Calculated properties

[PET-OMat-S (machine-learned potential)] ScRuCo2C (P4/mmm), -2% biaxial strain in the (001) plane (remark: without LO-TO splitting): top zone-centre optical mode = 620 cm^-1
[DFT-PBEsol] Ga2AlN2P (P3m1), (11-20) biaxial strain, ε = -2% (remark: doubtful): electron-phonon resistivity at 300 K = 50.5 μΩ·cm
[r2SCAN+D3(BJ)] Ba2As2O7 (Imma): hole effective mass (harmonic mean over directions) = 1.458 m0
[optB86b-vdW] ZnInGaSnN4 (Pm): V/N = 13.7 Å³ per atom
[DFT-PBEsol] Ti2VZn (Cmmm): unit-cell edge length a = 4.408 angstrom, unit cell dimension b = 4.409 angstrom, cell length c = 6.110 angstrom, ρ = 5.931 g/cm³, average distance from each atom to its closest neighbor = 2.660 angstrom, V–neighbour distance averaged over the 8 closest atoms = 2.637 angstrom
[DFT (r2SCAN)] Y2IrSi (Amm2): electron-phonon resistivity at 300 K = 68.0 μΩ·cm
[PET-OMat-S (machine-learned potential)] Ca2Co3Au (R-3m): V/N = 17.0 Å³ per atom
[DFT-PBEsol] IrRuSi2 (Pmn21): bulk modulus B_0 = 250 GPa
[DFT (r2SCAN)] BaSr2In4O9 (R32): V/N = 14.9 Å³ per atom
[hybrid DFT (HSE06)] MgZn3STe3 (Pm): computed energy band gap = 1.50 eV
[DFT (r2SCAN)] InGa5N6 (P31m): V/N = 12.0 Å³ per atom
[AM05] LaAgO3 (R-3c): V/N = 13.2 Å³ per atom
[DFT (LDA)] Nb3Mo (C2/m): DOS within ~0.4 eV of E_F = 1.001 states/eV per atom
[optB88-vdW] SrBa2PbTeSe3 (Pm): lowest optical phonon frequency at Γ (imaginary shown as negative) = 28.43 cm^-1
[r2SCAN+D3(BJ)-ATM] Rb2MgGeO4 (I-4): V/N = 16.5 Å³ per atom
[DFT-PBEsol] VCo2Zn (Fm-3m) (remark: without LO-TO splitting): top zone-centre optical mode = 263 cm^-1
[mTASK] ZrSn3S7Se (P3m1): computed minimum direct band gap = 2.140 eV
[RPA@r2SCAN] Fe3TiSi2 (P-3m1): E_form = -0.51 eV per atom
[HSEsol] Na2NbO3F (I4mm): computed energy band gap = 3.17 eV
[MS-B86bl] Sn3MgSe2Te2 (R3m), lattice fixed to that of Pb3MgSe2Te2: computed minimum direct band gap = 0.311 eV
[DFT (r2SCAN)] TiVB4 (Immm): E_form = -0.94 eV per atom
[MS-PBEl] Sr3CaS2O2 (Cmmm) (remark: doubtful: the cell and its end members may not have kept one structure): mixing energy relative to Sr3CaO4 and Sr3CaS4 in the Cmmm structure = 257.6 meV/atom
[PBEsol+DMFT] PtPd3Mn4 (I4/mmm), -3.6% [100] uniaxial strain, lateral dimensions fixed: highest long-lived on-site d-electron moment in the paramagnetic (PM) phase = 3.911 Bohr magnetons, maximum instantaneous local moment of a d shell = 4.007 Bohr magnetons
[DFT-PBEsol] Mg3CdTeS3 (R3m), +1% [11-20] uniaxial strain, lateral dimensions fixed: static dielectric constant ε_0 = 8.0